Simulation summary

crystal, space group, system, method, remark, result, observed
Mg-Si co-doped wurtzite GaN with 8.33% Mg and 8.33% Si on the cation sites, -, "(0001) film, +2% biaxial strain, one Ga40Mg4Si4N48 SQS, single-domain", r2SCAN+rVV10, not checked against measurements, elastic stiffness constant C11 317 GPa; elastic stiffness constant C12 103 GPa; elastic stiffness constant C13 91 GPa; elastic stiffness constant C33 340 GPa; elastic stiffness constant C44 98 GPa, -
amorphous oxide of Ga and Zn in the atomic ratio 5:1, -, "O atom (bonded to 3 Ga; 3.21 Å from the defect) (the lower in shift of 2 such) at an O vacancy (charge 0; the missing O was bonded to 3 Ga; nearest metals Ga at 1.6 Å, Ga at 1.6 Å, Ga at 2.9 Å, Zn at 3.7 Å and Ga at 3.7 Å)", r2SCAN, not checked against measurements; a learned potential made the glass; with the core hole its sign may differ, "initial-state oxygen 1s core-electron binding energy minus its mean value in the film without defects -0.12 eV; initial-state contribution to the O 1s binding energy shift, referenced to the same atom with no defect present -0.45 eV", -
aqueous acid attack by H3O⁺ on cluster-modeled SiGe (GeH(SiH3)2-OH) with hydrolytic Ge-O bond rupture, -, "extra explicit waters: 3, etchant: 1 M, mechanism: associative", ωB97M-V/C-PCM//B3LYP-D4, this method missed its lab check, maximum Gibbs energy rise from the reactants or any minimum to a later transition state at 25 °C 20.3 kJ/mol; decadic logarithm of the Eyring–Polanyi rate per bond in s⁻¹ at 25 °C with etchant at 1 mol dm⁻³ 9.2, -
amorphous oxide of In and Zn in the atomic ratio 1:2, -, "O atom (bonded to 1 In and 3 Zn; 3.23 Å from the defect) at interstitial H (charge +1; as a hydroxyl; nearest metals Zn at 2.5 Å, Zn at 2.6 Å, Zn at 2.6 Å, Zn at 2.7 Å and Zn at 2.9 Å)", r2SCAN, such values missed their lab check; a learned potential made the glass, ¹⁷O quadrupole coupling constant (C_Q) -2.37 MHz; asymmetry parameter η of the electric field gradient tensor 0.77, -
ZnSe, F-43m, -, PBEsol, -, cell parameter a 5.637 Å, a = 5.66 Å (cF8)
initial complex formed between Al(CH3)2F and HF in the gas phase before protolytic cleavage to Al(CH3)F2 and CH4, -, 2S+1 = 1, ωB97X-D3(BJ), -, relative entropy at 298 K and 1 bar (vs. separated reactants) -135.5 J/(mol K); Hirshfeld fragment charge (first reactant) -0.12 e, -
amorphous oxide of In and Ga in the atomic ratio 1:5, -, "In atom (bonded to 5 O; 3.54 Å from the defect) at interstitial H (charge -1; as a hydroxyl; nearest metals Ga at 2.3 Å, Ga at 2.7 Å, Ga at 2.7 Å, Ga at 2.7 Å and In at 2.8 Å)", HSE06 on r2SCAN geometries, "such values missed their lab check, which had only other elements; a learned potential made the glass; metals trap two of the electrons, and in HSE06 such forms are almost never as stable as charge +1; includes a lasting rearrangement of the glass", ¹¹⁵In quadrupole coupling C_Q (eQV_zz/h) -215 MHz, -
"Si(CH3)F2–OSiH3 + HF (aqueous Si–O cleavage, low-k organosilicate cluster model)", -, "extra explicit waters: 3, etchant: 1 M, mechanism: associative", PBE0-D3(BJ)/SMD//B3LYP-D4, this method missed its lab check, maximum Gibbs energy rise from the reactants or any minimum to a later transition state at 25 °C 56.0 kJ/mol; decadic logarithm of the Eyring–Polanyi rate per bond in s⁻¹ at 25 °C with etchant at 1 mol dm⁻³ 3.0, -